Computed values

## antiperovskite AlCo3C, cell parameters taken from MgCo3C
DFT (PBEsol) results
bulk modulus: 215 GPa

## SrSbFeMnO6 (space group #146)
PET-OMat-S (machine-learned potential) results
bulk modulus: 116 GPa

## SnPbSi6 (space group R3m)
DFT (PBE) results
bulk modulus: 65 GPa

## Ga3As2Sb (space group #156)
PET-OMat-S (machine-learned potential) results
bulk modulus: 52 GPa

## CoAgCu4 (space group #8)
PET-OMat-S (machine-learned potential) results
bulk modulus: 133 GPa

## diamond cubic elemental silicon
CHGNet 0.3.0 (machine-learned potential) results
bulk modulus: 70 GPa
measured: bulk modulus 100 GPa (single crystal, 298 K, from single-crystal elastic constants)

## Al2AsSb (space group P-4m2)
PBEsol+D3(BJ)+SOC results
bulk modulus: 66 GPa

## rhombohedral elemental antimony
DFT-LDA results
bulk modulus: 44 GPa
measured: bulk modulus 38.2 GPa (rhombohedral)

## B5P3As2 (space group #160)
MACE-MPA-0 (machine-learned potential) results
bulk modulus: 168 GPa

## rock-salt HfN (space group Fm-3m)
SCAN results
bulk modulus: 293 GPa
measured: bulk modulus 306 GPa (rock salt)

## CuPt-ordered InGaSb2 (space group R3m)
MACE-MPA-0 (machine-learned potential) results
bulk modulus: 45 GPa

## Ba2ZrSnO6 (space group Fm-3m)
MACE-MPA-0 (machine-learned potential) results
bulk modulus: 141 GPa